β-Si$_3$N$_4$(0001) functionalized with NH$_2$ at 6.0/nm² and NH at 6.0/nm², loss peak (mostly the bend of NH bonded to two Si) in the infrared difference spectrum (after less before, reacting groups only, field normal to the surface, 20 cm-1 line width) of the step N-H* + Hf(NMe2)4 → N-Hf(NMe2)3* + HNMe2, 1.5 nm² cell
functional: r2SCAN+rVV10
remark: such values missed their lab check in r2SCAN+rVV10; the product may have lower forms
ω$_{harm}$: 1224 cm^-1

amorphous Al$_2$O$_3$ surface model (OH coverage = 7.2 nm⁻²), band of the symmetric Al-O stretch of OH bonded to two Al (mixed with the skeletal bend at Al bonded to five O; one mode per cell), 1.1 nm² cell
functional: PBEsol
remark: such values missed their lab check in r2SCAN+rVV10; one small patch, and a learned potential made the glass; less sure, as it couples to atoms that were held
ω$_{harm}$: 620 cm^-1

Si(001)-(2×1):H surface (termination intact outside the sites involved), band of the bend of GeH bonded to Cl and two Si (the higher in wavenumber of 2 such; one mode per cell) at the reacting site before the step Cl* + H* → HCl(g) (with one atom from each of two neighbouring top atoms that aren't dimerised (GeH-Cl and GeH-H); each site atom also has an outer H), 2.4 nm² cell
functional: rev-vdW-DF2
ω$_{harm}$: 666 cm^-1

alpha-quartz silicon dioxide, Cu$_\text{i}$-C$_\text{Si}$ associate, charge +1, C2 symmetry, local vibrational mode: the 2nd highest of 4, in a phonon gap
functional: PBEsol at r2SCAN's lattice
remark: its lab check passed, but had no case like this; the structure may be metastable in r2SCAN
harmonic vibrational wavenumber: 963 cm^-1

hydroxylated monoclinic HfO2(-111), with 2.3 terminal OH and 2.3 bridging OH per nm², band of the Hf-O stretch of OH bonded to two Hf (mixed with the skeletal bend at Hf bonded to three Cl and three O; one mode per cell) at the reacting site before the step O-H* + O-HfCl3* → (O)2HfCl2* + HCl (earlier: HfCl4 binds at O-H and loses Cl as HCl), 1.3 nm² cell
functional: rev-vdW-DF2
remark: such values missed their lab check in r2SCAN+rVV10; less sure, as it couples to atoms that were held
ω$_{harm}$: 421 cm^-1